formula, space group, case, theory, remark, min. optical phonon freq. at Γ (imag. as negative) [cm-1]
Hg3 S5 Zn2, #8, -, Stillinger-Weber (force field), -, 56.45
gray arsenic, -, -, PET-OMAD-S+D3(BJ) (machine-learned potential), doubtful: it relaxed to a cell whose proportions differ from the given one's by over 8%, 146.3
Hg1 Pb4 S3 Se2, #139, -, DFT-PBEsol, -, -55.87
HfAlN, P4/nmm, -, BEEF-vdW, -, 113.5
As3 Cs1 K1, #69, -, PET-MAD-S 1.6 (machine-learned potential), -, -35.80
IrPt4Ni3, I4/mmm, -, DFT-PBEsol, -, 85.14
alpha-NbO2, I41/a, "+1% biaxial strain in the (001) plane, other dimensions held", DFT-PBEsol, -, 72.10
AuPd2SnBi, P3m1, -, MACE-MPA-0 (machine-learned potential), -, 44.61
Au1 La1 Pb1, #186, -, DFT-PBEsol, -, 56.03
Cu2 S5 Sc2, #84, -, DFT-PBEsol, -, -71.68
Ca1 Hf1 La2 O6, #148, -, MACE-MPA-0 (machine-learned potential), -, 89.87
C2 Ge5 Si6 Sn1, #160, -, PET-OMAD-S (machine-learned potential), -, 41.71